DFT results

[DFT-PBEsol] monoclinic ZnVO3 (space group C2/c, no. 15), spins alternating (001) planes: calculated energy band gap = 0.00 eV
[HSE06+D3(BJ)] triclinic C18H15BrF3NO (space group P1, no. 1): calculated energy band gap = 4.58 eV
[N12-SX] HfZrTi2Se8, free-standing 2D crystal, +1% uniaxial strain in its plane, at right angles to a shortest lattice vector: calculated energy band gap = 0.63 eV
[DFT-PBEsol] monoclinic PdFe2Te4 (space group C2/m, no. 12): calculated energy band gap = 0.00 eV
[DD-r²SCANH] triclinic C18H12N4 (space group P-1, no. 2), -1.5% biaxial strain in the (001) plane: calculated energy band gap = 3.16 eV
[DFT (LDA)] rhombohedral Ag3TaSeTe3 (space group R3m, no. 160): calculated energy band gap = 0.23 eV
[DSH] triclinic C4H8N2O2Se (space group P-1, no. 2), +3% uniaxial strain along [010]: calculated energy band gap = 5.09 eV
[HSE12s] tetragonal ZrS (space group P4/nmm, no. 129), +2% uniaxial strain along [100]: calculated energy band gap = 0.00 eV; vs expt.: unstrained ZrS (NaCl type, Fm-3m): band gap 0 eV (a metal, no gap)
[r²SCAN+SOC] orthorhombic Mo2WPt6Cu3 (space group Cmmm, no. 65), +2% biaxial strain in the (001) plane, other dimensions held: calculated energy band gap = 0.00 eV
[BEEF-vdW] tetragonal FeTi2Si2 (space group P4/mbm, no. 127), +1.5% biaxial strain in the (100) plane, other dimensions held: calculated energy band gap = 0.00 eV
[TASK] monoclinic PtI2Br (space group C2/c, no. 15): calculated energy band gap = 0.57 eV
[GW (G₀W₀@HSE06)] tetragonal Bi2Sb4O8BrCl (space group I4/mmm, no. 139): calculated energy band gap = 1.88 eV
[DFT (LDA)] orthorhombic Li2HgSnS2Te2 (space group Fmm2, no. 42): calculated energy band gap = 0.20 eV
[DFT-PBEsol] monoclinic SrLaZn2Si2 (space group C2/c, no. 15): calculated energy band gap = 0.00 eV
[MS-PBEl] tetragonal V5Ga4 (space group I4/mmm, no. 139), on the lattice of V5Al4: calculated energy band gap = 0.00 eV
[DFT-PBEsol] monoclinic Sn4GeSiC2 (space group Pm, no. 6), at 8 GPa: calculated energy band gap = 0.00 eV
[DFT-HSE06] rhombohedral V3Mo3Sn2 (space group R-3, no. 148): calculated energy band gap = 0.00 eV
[DFT-HSE06] tetragonal Ca2Zn5Al2 (space group P4/mmm, no. 123): calculated energy band gap = 0.00 eV
[GFN1-xTB (tight binding)] Ti2Si5C7 (space group R3m), -1.5% biaxial strain in the (0001) plane: calculated energy band gap = 0.35 eV
[rVV10] BaPbAsCl (space group Pmm2), on the lattice of BaPbPCl: calculated energy band gap = 0.00 eV
[DFT-HSE06] trigonal Mg3Pd4Ga2 (space group P-3m1, no. 164), -2.4% biaxial strain in the (0001) plane: calculated energy band gap = 0.00 eV
[DFT (LDA)] monoclinic NaTiSe4 (space group P21/c, no. 14): calculated energy band gap = 0.75 eV
[DFT-HSE06] AlBiTe (space group Cmc21): calculated energy band gap = 0.00 eV
[vdW-DF2] tetragonal Hf3Te2 (space group I4/mmm, no. 139), +0.75% uniaxial strain along [100]: calculated energy band gap = 0.00 eV